First-principles data

Task: estimate the r2SCAN+D4 result for Si2H5Cl2 (space group P1).
Answer: volume 18.7 Å³/atom

Task: estimate the r²SCAN result for CuZnGaSe3 (space group Cc).
Answer: density 5.44 g/cm³, energy above competing phases 14 meV/atom and cohesive energy 3.28 eV/atom

Task: estimate the GGA-PBE result for Li9Si2B2 (space group P-3m1).
Answer: energy of formation -0.14 eV/atom

Task: estimate the r2SCAN+rVV10 result for Sc2O6S (space group C2/c).
Answer: net moment 0.00 μB/atom

Q: What does r²SCAN give for Co3Fe2Sc (space group R3m)?
A: The volume is 12.9 Å³/atom.

Task: estimate the r²SCAN result for Ni2Mg15Ce2 (space group Cmmm).
Answer: energy of formation -0.06 eV/atom

Q: What does r2SCAN+rVV10 give for alpha-HfNI?
A: The net moment is 0.00 μB/atom.

Q: What does a learned potential, on a structure that the potential relaxed and DFT didn't give for Ti3P4 (space group I-43d)?
A: The volume by a learned potential, on a structure that it relaxed and DFT didn't is 14.67 Å³ per atom, the formation energy by a learned potential, on a structure that it relaxed and DFT didn't is -0.808 eV per atom and the energy above rivals by a learned potential, on a structure that it relaxed and DFT didn't is 250 meV per atom.

Task: estimate the r2SCAN+rVV10 result for Hf2LuNaO6 (space group R3).
Answer: volume 12.6 Å³/atom

Q: What does r²SCAN give for Mg4SnP4 (space group P-43m)?
A: The energy of formation is -0.44 eV/atom.

Task: estimate the RPBE result for Fr2GeRnF6 (space group I4/mmm) (compare: mixture).
Answer: volume in RPBE 29.78 Å³ per atom and formation energy in RPBE -2.333 eV per atom

Task: estimate the r²SCAN result for ThCeN2 (space group P4/nmm).
Answer: volume 16.9 Å³/atom

Task: estimate the r2SCAN+rVV10 result for Tl2LiBr3 (space group Cmcm).
Answer: density 6.10 g/cm³, energy above competing phases 19 meV/atom and cohesive energy 2.99 eV/atom

Q: What does GGA-PBE give for PtV2 (space group P6_3/mmc)?
A: The net moment is 0.00 μB/atom.

Q: What does r2SCAN+rVV10 give for Ra5SrO11 (space group P4/mmm)?
A: The shear modulus is 40 GPa and the Young's modulus is 102 GPa.

Task: estimate the r2SCAN+rVV10 result for HoNa2RbBr6 (space group C2).
Answer: volume 36.1 Å³/atom